First-principles data

Compound  Symmetry  System  Theory  κL,c(300 K) from DFT (r2SCAN) + phonon BTE [W/m-K]  experimental value
tin dioxide (SnO2)  Pbca, No. 61  temperature: 300  DFT-r2SCAN  19.88  SnO2 (tetragonal, P42/mnm): thermal conductivity 51.4 W/(m K) (single crystal, along c, 298 K, laser flash)